First-principles data

At the transition-state theory on HSE06//r²SCAN+rVV10 with r²SCAN+rVV10's prefactor level, an isolated platinum atom adsorbed on pristine monoclinic HfO2(-111) (remark: the same calculation in r2SCAN+rVV10 missed its lab check on barriers; the adatom is metastable, as it's lower once it enters or rearranges the surface) shows a jump rate per path along the easiest diffusion direction at 25 °C of 0.0022 s⁻¹, a jump rate per path along the easiest diffusion direction at 100 °C of 2.9 s⁻¹, a jump rate per path along the easiest diffusion direction at 250 °C of 10000 s⁻¹ and a jump rate per path along the easiest diffusion direction at 400 °C of 980000 s⁻¹.